First-principles data

* A15 V3Pd, Ru-on-vanadium substitution (Ru(V)), sublattice concentration 1/24: PBEsol density of states within about 0.4 eV of the Fermi level 1.296 states/eV per atom
* Rb2ZrCl4Br2 (C2/m), (010)-oriented surface, 14.5 Å thin film: HSE06 electron affinity 3.29 eV